Simulation summary

Crystal  Space group  System  Method  Remark  Result  lab value
NaSr₃RuO₆  R3̄c  -  DFT-r2SCAN  -  E_form -2.44 eV atom⁻¹  -
(NO2)8Tc(AsF6)7F6  P1  -  r2SCAN+rVV10  the magnetic order is undecided  max. atomic moment 1.06 Bohr magnetons; Js 0.02 T; FM stabilisation energy against the most favourable competing order 0.0 meV per magnetic atom  -
MnRh₅Zn₆  Immm  -  DFT-r2SCAN  -  modulus of rigidity 75 GPa; Young's modulus of elasticity 198 GPa  -
Ca₃Os₄Ge₄  I4̄3m  -  DFT-r2SCAN  -  calculated Eg 0.00 eV  -
Sc₃Mn₂Ga₆  Pnma  -  DFT-r2SCAN  the magnetic order is undecided  max. atomic moment 3.52 Bohr magnetons; Js 0.00 T; abs((N_↑ − N_↓)/(N_↑ + N_↓)) at EF 0.00 %; FM stabilisation energy against the most favourable competing order -2 meV per magnetic atom  -
ZrTi₆Sn₄  R3̄m  -  r2SCAN+rVV10  -  modulus of rigidity 50 GPa; Young's modulus of elasticity 131 GPa  -
ScTi₃N₄  Cmmm  -  DFT-r2SCAN  -  magnetization M 0.00 μB per atom  -
TaPd₅Au₂  I4/mmm  -  DFT-r2SCAN  -  E_form -0.34 eV atom⁻¹  -
Hf₄TlC₃  P6₃/mmc  -  DFT-r2SCAN  -  magnetization M 0.00 μB per atom  -
ε-Mg₂₃Al₃₀  -  -  DFT-r2SCAN  -  V/N 18.9 Å³ per atom  -
As4SeS2  R-3m  -  r2SCAN+D4  -  modulus of rigidity 21 GPa; Young's modulus of elasticity 52 GPa  -
Ag₂Ga₂Te₃S  C2  -  DD-RSH-CAM with spin-orbit coupling  -  calculated DD-RSH-CAM direct–fundamental gap difference Eg,dir − Eg 0.00 eV  -
gasparite-(La) (LaAsO₄)  -  -  DFT-r2SCAN  -  density 5.53 g/cm^3; E_compound − E_competing phases -186 meV atom⁻¹; cohesive energy per atom 5.64 eV atom⁻¹  -
Th₂CN  R3̄m  -  DFT-PBEsol  -  density 11.36 g/cm^3; E_compound − E_competing phases 7 meV atom⁻¹; D(EF) 0.36 per eV per atom  -
KAgTe  P4/nmm  -  DD-RSH-CAM with spin-orbit coupling  -  calculated DD-RSH-CAM direct–fundamental gap difference Eg,dir − Eg 0.00 eV  -
Zn4Te3Se  P-43m  interstitial Ag  r2SCAN+rVV10  -  relaxation volume of one Ag interstitial 20.4 Å^3; ΔM_tot of the cell on adding one Ag atom 0.00 Bohr magnetons  -
Ba₁₂NiRu₃O₂₈  P1  -  DFT-r2SCAN  -  calculated Eg 0.00 eV  -
hexagonal Y₂O₂S  P3̄m1  -  G₀W₀@r2SCAN (with r2SCAN's spin-orbit coupling added)  -  calculated direct bandgap Eg,dir (G0W0 with SOC) 4.97 eV; calculated difference between the direct and fundamental band gaps (G0W0+SOC) 0.10 eV  -
KNd₂CuS₄  Cmcm  -  r2SCAN+rVV10  4f moments left out  magnetization M 0.00 μB per atom  -
Al₂S₃  Cc  -  r2SCAN+rVV10  -  density 2.34 g/cm^3; E_compound − E_competing phases 24 meV atom⁻¹; cohesive energy per atom 4.58 eV atom⁻¹  Al2S3 (P61): cohesive energy = 4.59 eV per atom (heats of formation); Al2S3 (wurtzite): density = 2550 kg/m³, or 2.55 g/cm³
Pd7In5  C2/m  (40-1) surface  DFT-r2SCAN  -  E_surf 1.07 J/m²  -
Ti7NbN8  Fm-3m  neutral N vacancy  DFT-r2SCAN  -  vacancy-induced change in total magnetic moment 0.00 Bohr magnetons  -
thoreaulite (SnTa₂O₆)  -  tantalum-site vacancy (VTa)  the study of a defect (r2SCAN, against HSE06's band edges, with one trapped carrier's self-interaction removed)  -  ΔHf of the defect at EF = E_VBM + Eg/2 in its most favorable growth limit 3.34 eV; ΔHf of the defect at EF = E_VBM + Eg/2 on its energetically preferred site, in its most favorable growth limit 3.34 eV  -
ZrAu  P4/mmm  (211) surface  DFT-r2SCAN  -  E_surf 1.52 J/m²  -
MgZnS2  I-42d  -  DFT-HSE06  -  calculated Eg 3.98 eV  -
sillenite-type Bi₁₂SiO₂₀  -  -  a search for surface states (r2SCAN)  may differ on a face or cut of like energy  calculated extent of unoccupied surface states into the band gap 0.01 eV; calculated extent of occupied surface states into the band gap 0.11 eV; calculated energy range of the band gap covered by surface states 0.12 eV  -
Ga₃SiCN₃  Pm  substitutional zinc impurity at the gallium site (ZnGa)  derived from HSE06, and from the study of a defect (r2SCAN, against HSE06's band edges)  -  ΔE between dopant acceptor level EA and nearest band edge 0.92 eV  -
orthorhombic TmMnO₃  -  -  DFT-r2SCAN  -  V/N 10.9 Å³ per atom  -
GeIrO4  Cmmm  -  DFT-r2SCAN  -  density 9.02 g/cm^3; E_compound − E_competing phases 99 meV atom⁻¹; cohesive energy per atom 5.01 eV atom⁻¹; D(EF) 0.24 per eV per atom  -
UNiRu₂  P4/mmm  -  DFT-r2SCAN  the magnetic order is undecided  magnetization M 0.12 μB per atom  -
Au2Al2Te3Se  C2  -  a search for surface states (r2SCAN+rVV10)  may differ on a face or cut of like energy; the crystal distorts in a learned potential  calculated extent of unoccupied surface states into the band gap 0.00 eV; calculated extent of occupied surface states into the band gap 0.00 eV; calculated energy range of the band gap covered by surface states 0.00 eV  -
Ti₅Ge₂Si₂  Cmce  -  DFT-r2SCAN  -  V/N 15.8 Å³ per atom  -